Calculated properties

PdH [No. 160], spin-orbit: if heavy by r2SCAN with the coupling to phonons → Sommerfeld coefficient γ (r2SCAN, SOC-corrected where applicable) 1.66 mJ/(mol K²)
ZnV2 [No. 69], spin-orbit: if heavy by r2SCAN with the coupling to phonons → Sommerfeld coefficient γ (r2SCAN, SOC-corrected where applicable) 7.04 mJ/(mol K²)
In3S4 [No. 12], spin-orbit: if heavy by r2SCAN with the coupling to phonons → Sommerfeld coefficient γ (r2SCAN, SOC-corrected where applicable) 4.45 mJ/(mol K²)
AlB2 [No. 191], spin-orbit: if heavy by r2SCAN with the coupling to phonons → Sommerfeld coefficient γ (r2SCAN, SOC-corrected where applicable) 1.22 mJ/(mol K²)